Simulation summary

crystal & case & functional & remark & d$_{NN}$(C–N) [Å] & bond-stretching force constant k between C and its nearest N neighbor [eV/Å²] & C–B interatomic distance (2 closest B neighbours) [Å] & spring constant along the C–B axis for each of the 2 nearest B atoms [eV/Å²] \\
\hline
c-boron nitride & interstitial C atom, charge state -1, 1 unpaired electron & PBEsol & from a small supercell, whose images affect the defect strongly & 1.31 & 57.3 & 1.46 & 31.7 \\